a-HfO2 (F coverage: 6.7 nm⁻²), bis(cyclopentadienyl)ruthenium adsorbed, 1.19 nm² cell; r²SCAN+rVV10 (remark: one patch of a glass that a learned potential made; the slab has a lower form); minimum H(molecule)–Hf(surface) distance 2.60 Å; total Bader charge of the adsorbed molecule 0.07 e